DFT results

- TlCdF3 (thallium cadmium trifluoride) [No. 161]: r2SCAN shifted to the HSE06 gap refractive index for 589 nm light polarised normal to the c axis 1.81, refractive index along the c axis at 589 nm 1.80
- CsNa2CuO2 [No. 139]: DFT-r2SCAN B/G 4.77, vl 3.52 km s⁻¹, shear wave velocity 1.42 km s⁻¹, vm 1.61 km s⁻¹, T_Debye 184 K, minimum lattice contribution to the thermal conductivity 0.52 W m⁻¹ K⁻¹
- Fe2MnGe [No. 123]: DFT-r2SCAN K0 166 GPa
- Sc3IrPd2Sn3 [No. 189]: DFT-r2SCAN formation energy per atom -0.9 eV/atom